{"formula": "bare monoclinic-phase HfO₂ (-111) substrate", "case": "surface O atom (bonded to 2 Hf, and to Si of the adsorbate; 0.1 Å above the adsorbate-free surface's top heavy atom) beside reacted SiMe2Cl2 (split into C2H6ClSi (on Hf and O) and Cl (on Hf)), coverage 0.76 per nm²", "xc": "PBEsol ΔSCF on r2SCAN+rVV10 geometries", "remark": "its lab check passed, but had no case like this; other products may be lower", "O 1s binding energy (referenced to the vacuum level of the adsorbate-free surface, calibrated to one measured line) [eV]": 536.61, "O 1s relative binding energy (substrate line set to zero) [eV]": 0.96}